DFT results

ZrIrPtCu [Pmmm] / r2SCAN meta-GGA / ⟨q_Bader⟩(Zr) 1.84 e / ⟨q_Bader⟩(Ir) -0.94 e / ⟨q_Bader⟩(Pt) -0.98 e / ⟨q_Bader⟩(Cu) 0.09 e
Ca2Ba2P2S [I4/mmm] / r2SCAN+rVV10 / ⟨q_Bader⟩(Ba) 1.34 e / ⟨q_Bader⟩(Ca) 1.43 e / ⟨q_Bader⟩(P) -2.02 e / ⟨q_Bader⟩(S) -1.50 e